crystal	space group	case	method	remark	result	expt.
thallium gallium diselenide (TlGaSe₂)	I4/mcm, #140	-	an optimally tuned hybrid with spin-orbit coupling	-	theoretical electronic band gap 0.90 eV	TlGaSe2 (monoclinic, C2/c): band gap 1.95 eV (indirect)
Sc4Se2S3	C2/m	-	r²SCAN	-	bulk modulus B0 73 GPa	-
CdCsLuTe₃	Cmcm, #63	-	the study of doping limits (r²SCAN+rVV10, against HSE06's band edges)	-	n-type doping limit below the conduction band minimum 0.47 eV; p-type Fermi level limit above Ev -0.33 eV; larger of the n-type and p-type doping limits 0.47 eV	-
Mg₁₅Th	P6̄m2, #187	-	r²SCAN	-	bulk modulus B0 40 GPa	-
Li2BeSiO4	Pc	(011) surface	r²SCAN	may be polar	E_surf 1.04 J/m2	-
Ta₃Ti₂W	P1̄, #2	-	r²SCAN	-	ρ_calc 13.15 g cm⁻³; decomposition energy ΔEd (compound minus competing phases) 35 meV/atom; atomization energy per atom 6.87 eV atom⁻¹; Fermi-level density of states 1.15 per eV per atom	-
strontium gadolinium tantalate (Sr₂GdTaO₆)	P2₁/c, #14	-	r²SCAN	the magnetic order is undecided	total magnetic moment per atom 0.70 Bohr magnetons per atom	-
As₂Bi₄Se₃	P3̄m1, #164	-	HSE06	-	theoretical smallest valence-to-conduction band separation at the same k-point 0.83 eV; theoretical E_gap with SO coupling 0.00 eV	-
CdGeSe₄Tl₂	I4̄2m, #121	-	r²SCAN+rVV10	-	bulk modulus B0 32 GPa	-
O₉Ti₈	C2/m, #12	-	r²SCAN	-	mean atomic volume 9.9 Å³ per atom	-
Ga₇La₃Ni₄	C2/m, #12	-	r²SCAN+rVV10	-	theoretical electronic band gap 0.00 eV	-
Al₄CoCu₃	P4/mmm, #123	-	r²SCAN	-	total magnetic moment per atom 0.00 Bohr magnetons per atom	-